Computed values

Task: estimate the HSE06 + SOC result for holes in Ru2VGa (Fm-3m).
Answer: thermoelectric power at 900 K and a carrier density of 1e+18 cm⁻³ 16 uV/K, thermoelectric power at 900 K and a carrier density of 1e+19 cm⁻³ 26 uV/K, thermoelectric power at 900 K and a carrier density of 1e+20 cm⁻³ 97 uV/K and thermoelectric power at 900 K and a carrier density of 1e+21 cm⁻³ 72 uV/K

Task: estimate the r2SCAN+U result for Fe2BaF7 (P-1).
Answer: formation energy relative to the convex hull 7 meV/atom and theoretical density 4.71 g cm⁻³